r2SCAN molecular dynamics gives one impact of a neutral 25 eV F atom on Si(100)-(2×1), with one Cl on each dimer atom (incident along the normal, aimed at a point 0.1 Å from the highest Si atom, on a line that passes 0.75 Å from Cl 1.9 Å above the top and 0.10 Å from Si at the top, slab at 0 K, depths below the host's highest atom, negative above it) (remark: one trajectory, not a mean) a kinetic energy of the substrate at t = 22.5 fs of 9.80 eV, a kinetic energy of the substrate at t = 27.7 fs of 10.44 eV, a kinetic energy of the substrate at t = 59.8 fs of 15.22 eV, a kinetic energy of the substrate at t = 138.5 fs of 10.08 eV, a kinetic energy of the substrate at t = 276.7 fs of 7.15 eV and a kinetic energy of the substrate at t = 363.2 fs of 6.84 eV.